Computed values

- Li$_2$SbNbO$_6$ (P4/m, No. 83): HSE06@PBE calculated band gap 3.4 eV